Calculated properties

| crystal | space group | system | theory | remark | maximum zone-center phonon frequency (no LO-TO splitting) [cm^-1] |
|---|---|---|---|---|---|
| sodium scandium indium chloride (NaScIn2Cl6) | R3 | - | PBEsol | without LO-TO splitting | 289 |
| Ta3AlC2 MAX phase | - | ε_[1-100] = +1.5%, uniaxial | PBEsol | without LO-TO splitting | 700 |
| tungsten zirconium germanide (WZrGe2) | P-6m2 | - | PBEsol | without LO-TO splitting | 276 |
| SrNiAuAg intermetallic | R3m | - | HSE12 | without LO-TO splitting | 194 |